Calculated properties

CoPtPd2Si5 in P3m1 was studied in PBEsol, where its average DOS within approximately ±0.2 eV of the Fermi level equals 0.389 states/eV per atom.